First-principles data

Calculations on cyclo[C(C(C)(CH3))CHCHC(CH2)CHCH]* on Ru(0001) with rev-vdW-DF2 yield a sum of net atomic Bader charges over the adsorbate of -0.90 e, a ΔWF on adsorption, 1.59 nm² per adsorbate of -0.84 eV and a wavenumber of the stiffest harmonic adsorbate mode of 3080 1/cm. With rev-vdW-DF2, we obtain for Mo(CO) adsorbed on Mo(111) a sum of net atomic Bader charges over the adsorbate of -0.77 e, a ΔWF on adsorption, 1.2 nm² per adsorbate of 0.14 eV and a wavenumber of the stiffest harmonic adsorbate mode of 1329 1/cm.